First-principles data

We ran transition-state theory on r2SCAN+rVV10 on a single Mo adatom on Ta(110) with Sn in a quarter of its top layer (remark: not checked against measurements; the added element's arrangement is assumed; the prefactor is assumed, and may be tenfold off) and found that its per-path rate constant for adatom exchange with a surface atom at 25 °C is 3.3e-05 s⁻¹, its per-path rate constant for adatom exchange with a surface atom at 100 °C is 0.10 s⁻¹, its per-path rate constant for adatom exchange with a surface atom at 250 °C is 1000 s⁻¹ and its per-path rate constant for adatom exchange with a surface atom at 400 °C is 170000 s⁻¹. When an individual Mo ad-atom on Mo(110) whose topmost layer has one in four atoms replaced by Pb is calculated with transition-state theory on PBEsol with r2SCAN+rVV10's prefactor (remark: not checked against measurements; the adatom is metastable, as it's lower once it enters or rearranges the surface; the added element's arrangement is assumed; the prefactor is assumed, and may be tenfold off), the per-path rate constant for adatom exchange with a surface atom at 25 °C is 2.4e-16 s⁻¹, the per-path rate constant for adatom exchange with a surface atom at 100 °C is 1.2e-10 s⁻¹, the per-path rate constant for adatom exchange with a surface atom at 250 °C is 0.00038 s⁻¹ and the per-path rate constant for adatom exchange with a surface atom at 400 °C is 1.5 s⁻¹.